DFT results

## Ge–Ge oxidation by H$_2$O$_2$(aq) in the GeH$_2$(GeH$_3$)-GeH$_3$ cluster model of Ge, 4 extra explicit waters, c(etchant) = 1 mol/L, oxidation in one step
PBE0-D3(BJ)/SMD//B3LYP-D4 results
remark: this method missed its lab check; the change with temperature is unreliable; another saddle is lower in this method; ωB97M-V's barriers for Ge and SiGe are far above those from measured etch rates
log10 of the Eyring rate per bond in s⁻¹ (80 °C, 1 mol/L of etchant): -11.6